First-principles data

Al<sub>5</sub>PAs<sub>4</sub> (space group I-4m2, tetragonal), beryllium on the aluminum site (BeAl) (site 3 of 3), substitution level 1/25 by PBEsol => unit-cell edge length a 3.969 Å, c lattice constant 28.14 Å, average bond length at the dopant site (4 nearest neighbors) 2.271 Å, change in cell volume per atom -1.093 %
SnGeSi2O8 (space group P1) by rSCAN (remark: doubtful) => orientationally averaged effective hole mass (harmonic average) 2.061 m_e